Simulation summary

| Crystal | Symmetry | System | Functional | Mean electron mass [electron masses] |
|---|---|---|---|---|
| CdPbO2 | P4mm | - | vdW-DF-C09 | 0.56 |
| Sc2In2Al3N7 | R3m, rhombohedral | - | PBEsol | 0.52 |
| Ag2VNbO6 | Fm-3m, cubic | in the Na2VNbO6 lattice | LDA | 0.25 |
| wurtz-stannite MgCu2SiSe4 | - | -3% strain applied along the [100] axis | PBEsol | 0.12 |